First-principles data

ZnHgS2 (Pna21), (010) facet, 7.9 Å thick / r2SCAN+SOC (remark: doubtful: it includes the strain energy of another functional's geometry) / E_surf: 0.33 J/m2
Li6Be3Si2Ge (Imm2) / SevenNet-l3i5 (machine-learned potential) / bulk modulus K: 66 GPa
LaLuO2 (R-3m), (11-20) facet, 6.7 Å thick / r2SCAN / mean density of states in a window of roughly ±0.2 eV centred on E_F: 0.473 states/eV per atom
AgSCO3F3 (R-3), sheet, 1L / HSE06+D3(BJ) / calculated band gap: 4.72 eV
Ti6C5F (C2/m), neutral C vacancy (site 2 of 3), 36 atoms per supercell / BEEF-vdW / mean density of states in a window of roughly ±0.4 eV centred on E_F: 0.367 states/eV per atom
Pd5CrP (P4/mmm) / MS-PBEl / mean density of states in a window of roughly ±0.4 eV centred on E_F: 0.600 states/eV per atom / spin polarisation near the Fermi level: 67.94 % / largest on-site spin moment: 3.382 μB
Ga3MnLa3Ge2 (P-62m) / TASK (remark: not the ground state) / calculated band gap: 0.00 eV
RhCo4Ga5 (P4/mmm), (110) surface, 6.1 Å film / PBEsol (remark: doubtful) / spin polarisation near the Fermi level: -29.96 %
Al2Zn9Mg3 (Immm) / r2SCAN / calculated band gap: 0.00 eV
Ni4Pt3PdCo (Fmm2) / PBEsol / magnetic moment per atom: 0.69 μ_B/atom
RhBaTeO6 (P312), (11-20) facet, 7.8 Å thick / r2SCAN / magnetic moment per atom: 0.11 μ_B/atom
MoWSnS6 (Cm), sheet, number of layers: 2 / rVV10 / calculated minimum direct energy gap: 0.362 eV
In5Sr (P6/mmm), neutral Sr vacancy, 36 atoms per supercell / HSE06 (remark: doubtful) / mean density of states in a window of roughly ±0.4 eV centred on E_F: 0.435 states/eV per atom
Nb3Ti4 (P21/m), neutral Ti-on-Nb antisite (site 2 of 3), 28-atom host supercell, Nb-rich regime / WC (remark: doubtful: it includes the strain energy of another functional's geometry) / energy of formation: 0.01 eV
Sc4In3AlN8 (R3m), Hf substituting for Sc (site 1 of 4), 25% Hf / r2SCAN (remark: doubtful) / calculated widest band gap in the vicinity of the Fermi level: 1.270 eV
SnCd3Pb4Se8 (Pm), neutral Cd vacancy (site 3 of 3), 32-atom supercell, elemental reference states / BLYP (remark: doubtful: it includes the strain energy of another functional's geometry) / energy of formation: 1.24 eV